First-principles data

At the PBE+D3(BJ) level, a Sn dopant on an In site (Sn(In)) (site 3 of 3) in Ga2In5P7 (space group Cm, monoclinic) (1 in 10) (remark: doubtful: it includes the strain energy of another functional's geometry) shows an energy of substitution of 1.06 eV.
At the PBE level, the PtPd (100) surface (space group P4/nmm, tetragonal) (4.1 Å film) shows an electron work function of 4.93 eV.
At the PBE level, the face-centered cubic Co (001) surface (3.5 Å film) shows a density of states N(E) averaged over approximately E_F ± 0.2 eV of 1.205 states/eV per atom, a spin polarisation near the Fermi level of -74.52 % and a max. atomic spin moment m_s of 1.802 μB.
According to HSE06@PBE, the thortveitite-type In2Si2O7 (110) surface (15.7 Å film) has a computed energy band gap of 3.90 eV.